DFT results

* VW3 (space group P4/mmm, #123): MS2 mean density of states in a window of roughly ±0.2 eV centred on E_F 0.379 states/eV per atom, mean Fermi speed 7.331 10⁵ m/s
* AlBiS2 (space group P2/c, #13): DFT (r2SCAN) mean density of states in a window of roughly ±0.2 eV centred on E_F 0.115 states/eV per atom
* Ba2AgAu4Sb3 (space group P-4m2, #115): MN15-L mean density of states in a window of roughly ±0.2 eV centred on E_F 0.278 states/eV per atom
* LaNi2PC (space group Cmcm), on the lattice of LaNi2PN: DFT-PBEsol mean density of states in a window of roughly ±0.2 eV centred on E_F 0.702 states/eV per atom
* ReFeB2 (space group Amm2, #38), cell parameters taken from MnFeB2: PBEsol+SOC mean density of states in a window of roughly ±0.2 eV centred on E_F 0.710 states/eV per atom, maximum spin magnetic moment on a single atom 1.193 μ_B, max. abs. orbital moment on a single atom 0.043 μ_B
* Ni2InAuSn2 (space group P-4m2, #115): DFT (r2SCAN) mean density of states in a window of roughly ±0.2 eV centred on E_F 0.456 states/eV per atom
* TiCu3Al2 (space group P4/mmm, #123): hybrid DFT (HSE06) mean density of states in a window of roughly ±0.2 eV centred on E_F 0.260 states/eV per atom, spin polarization near the Fermi level -0.81 %, maximum spin magnetic moment on a single atom 0.803 μ_B
* V2Mn (space group I4/mmm, #139): DFT (LDA) mean density of states in a window of roughly ±0.2 eV centred on E_F 0.469 states/eV per atom, mean Fermi speed 5.475 10⁵ m/s